Simulation summary

formula, symmetry, measured, theory, remark, result
tetragonal AgInSe₄Zn₂, I4̄, -, DFT (r2SCAN), -, calculated direct gap Eg^dir 0.85 eV
monoclinic CsO₃RbSi, C2/m, -, PBE0, -, calculated direct gap Eg^dir 6.24 eV; mass per unit volume 4.00 g/cm3; signed distance to the hull of all other phases (positive above) 34 meV/atom
monoclinic AlO₄V, P2/c, -, r²SCAN+U, -, calculated direct gap Eg^dir 4.02 eV
monoclinic GaInSe₄Te, Cc, -, DFT (r2SCAN), -, calculated direct gap Eg^dir 1.62 eV
majindeite (Mg₂Mo₃O₈), -, -, hybrid DFT (HSE06), -, calculated direct gap Eg^dir 3.04 eV; mass per unit volume 5.46 g/cm3
trigonal Mg₄O₉V₂, P3̄c1, -, hybrid DFT (HSE06), -, calculated direct gap Eg^dir 3.56 eV
orthorhombic AlPo₆Y₃, Cmc2₁, -, hybrid DFT (HSE06), -, calculated direct gap Eg^dir 1.40 eV
orthorhombic O₃SiZn, Pnma, O3SiZn (amorphous): density 3.86 g/cm³ (glass), PBE0, -, calculated direct gap Eg^dir 6.65 eV; mass per unit volume 5.71 g/cm3; signed distance to the hull of all other phases (positive above) 265 meV/atom
triclinic AuPS₄, P1̄, -, hybrid DFT (HSE06), -, calculated direct gap Eg^dir 2.24 eV
monoclinic NbO₇Sm₃, P2₁/c, -, hybrid DFT (HSE06), 4f levels left out, calculated direct gap Eg^dir 4.58 eV
orthorhombic ReS₈TaW₂, Cmcm, -, HSE06+D3, -, calculated direct gap Eg^dir 1.84 eV; mass per unit volume 8.11 g/cm3
MgAl10N2O19, C2/m, -, hybrid DFT (HSE06), -, calculated direct gap Eg^dir 2.66 eV